Task: estimate the r2SCAN meta-GGA result for monoclinic Cs4Pt2S2TeSe (Cm) (at p = 4 GPa).
Answer: volume 29.1 Å³ per atom

Task: estimate the SevenNet-0 (machine-learned potential) result for CuPtF6 (R-3) (+2% uniaxial strain along [0001], other dimensions held).
Answer: energy relative to the unstrained cell 1.024 meV/atom and uniaxial stress, positive in tension 1.260 GPa

Q: What does DFT (PBEsol) give for orthorhombic Ba2Au3Si (Pmm2)?
A: The volume is 26.7 Å³ per atom.

Task: estimate the SCAN+rVV10 result for cubic K2AuI (Fm-3m).
Answer: mean electron effective mass 0.43 electron masses